Computed values

Within r²SCAN, hexagonal LaPdAu4 in P-6m2 is found to have an average volume of lanthanum atoms by Bader partitioning of 22.2 Å^3, an average volume of palladium atoms by Bader partitioning of 18.0 Å^3 and an average volume of gold atoms by Bader partitioning of 20.7 Å^3.